Calculated properties

zirconium nitride (ZrN) (P6_3/mmc)
functional: PBE
density of states N(E) averaged over approximately E_F ± 0.4 eV: 0.271 states/eV per atom

Ti5AlSiC3 (R3m), neutral carbon vacancy (VC) (site 1 of 3), 40 atoms per supercell
functional: PBEsol
average nearest-neighbor outward relaxation at the defect site: 0.058 Å
maximum host-atom displacement: 0.061 Å

Ta4CN (P-3m1), neutral C-on-N antisite, 24-atom cell
functional: SCAN
density of states N(E) averaged over approximately E_F ± 0.4 eV: 0.324 states/eV per atom

Ti3MoSi2C6 (C2), neutral Si vacancy, 36-atom cell, from the pure elements
functional: PET-OMat-S (machine-learned potential)
formation energy E_f: 3.31 eV

Li2MgTl (Fm-3m)
functional: PW91
computed band gap: 0.00 eV

GaAlO3 (Cm), neutral gallium vacancy (VGa) (6-fold site), 30 atoms per supercell
functional: LDA
net magnetic moment of the simulation cell (spin only): 3 Bohr magnetons
largest on-site spin moment: 0.292 Bohr magnetons

SnPbSi3Ge5 (Cm)
functional: PET-OMAD-S (machine-learned potential)
G_VRH: 30.63 GPa
Young's modulus (Voigt–Reuss–Hill average): 78.55 GPa
highest zone-center phonon frequency of the computed cell: 378.4 cm⁻¹
enthalpy of mixing ΔH_mix from the Imm2 end members Sn2Si3Ge5 and Pb2Si3Ge5: 0.862 meV atom⁻¹
Poisson's ratio from the Hill-averaged bulk and shear moduli: 0.282
longitudinal sound velocity v_l (polycrystalline): 4.370 km s⁻¹

InGaAsSb (P3m1), (11-20) surface plane, 4.4 Å thick film
functional: PBE
VBM depth below vacuum: 5.21 eV

Rb2AgInBr5Cl (I4mm)
functional: PET-MAD-S 1.6 (machine-learned potential)
mean atomic volume: 32.2 Å3/atom

Ca2AuN (Cmcm)
functional: PBEsol
G_VRH: 35.29 GPa
Young's modulus (Voigt–Reuss–Hill average): 89.89 GPa
Poisson's ratio from the Hill-averaged bulk and shear moduli: 0.274
longitudinal sound velocity v_l (polycrystalline): 4.233 km s⁻¹
polycrystalline shear wave velocity: 2.363 km s⁻¹
elastic-constant Debye temperature T_D: 292.9 K

GaAl3S6 (Cm), (010) surface plane, 3.6 Å thick film
functional: PBEsol
mean NN distance: 2.210 Å
film thickness measured between the outermost atomic centers: 3.391 Å
shortest interatomic contact: 2.178 Å

TiSnS2Se2 (P3m1), tantalum atom occupying a titanium lattice site (TaTi), 1 in every 4 substituted
functional: optB86b-vdW
remark: doubtful: it includes the strain energy of another functional's geometry
substitution energy: 0.93 eV

barium calcium tungstate (Ba2CaWO6) (I4/m), neutral calcium vacancy (VCa), 40 atoms per supercell
functional: r2SCAN
net magnetic moment of the simulation cell (spin only): 2 Bohr magnetons
largest on-site spin moment: 0.135 Bohr magnetons

PtCuAl3 (P3m1)
functional: RPBE
density of states N(E) averaged over approximately E_F ± 0.2 eV: 0.204 states/eV per atom

VTaO4 (I-4m2)
functional: SevenNet-l3i5 (machine-learned potential)
G_VRH: 46.07 GPa
Young's modulus (Voigt–Reuss–Hill average): 125.1 GPa
stiffness matrix element C11: 307.7 GPa
stiffness matrix element C12: 148.3 GPa
stiffness matrix element C13: 96.88 GPa
stiffness matrix element C33: 144.7 GPa

4H-zinc sulphide, (11-20) surface plane, 7.7 Å thick film
functional: PBE
surface formation energy: 0.38 J m⁻²